First-principles data

AgCu8 (I4/mmm, No. 139), biaxial ε_∥ = +0.8%, (001) plane by BEEF-vdW (remark: doubtful: the k-mesh, or the interpolation on it, may be too coarse) -> D(E) averaged from about 0.2 eV below to about 0.2 eV above E_F 0.298 states/eV per atom
Rh (P6_3/mmc, No. 194) by r2SCAN-L -> calculated VBM–CBM gap 0.00 eV [experiment: Rh (Fm-3m): band gap 0 eV (a metal, no gap)]
rock-salt TiC (Fm-3m, No. 225), [001] axis strained uniaxially by +1.5% by r2SCAN+rVV10 -> calculated VBM–CBM gap 0.00 eV
SnWMoTe6 (Cm, No. 8) by HSE -> calculated VBM–CBM gap 0.00 eV
Mn3Fe2NiAl6 (Cmmm, No. 65) by r²SCAN (remark: doubtful) -> calculated VBM–CBM gap 0.00 eV
Nb2ZnGa5 (Cmmm, No. 65) by DFT-LDA -> ΔH_f -0.34 eV atom⁻¹
SiSn (P63mc), at 1 GPa by GGA-PBEsol -> lattice constant a 4.203 Å, lattice parameter c 6.927 Å, density 4.601 g/cc, average distance from each atom to its closest neighbor 2.578 Å, min. Si–1NN distance 2.578 Å, d_max from Si to its first coordination shell 2.591 Å
NaK3TiS4 (P-43m), on the lattice of NaAg3TiS4 by M08-SO -> calculated minimum direct band gap 5.040 eV